DFT results

free-standing (001) slab of polar orthorhombic (Pca21) ZrO2 with 6 cation layers, polar axis c, 1×2 cell, with 2 × (OH⁻ added on the positive face and H⁺ added on the negative face), doped with 1 Al for Zr and 1 interstitial H per 53 Å² cell, dopants in the outermost cation layer at the polarization's negative face
functional: LDA on r2SCAN+rVV10 geometries
remark: the same calculation in r2SCAN+rVV10 missed its lab check
solute segregation energy E_segr from the film's mid-thickness (negative for favourable segregation): -1.337 eV per Al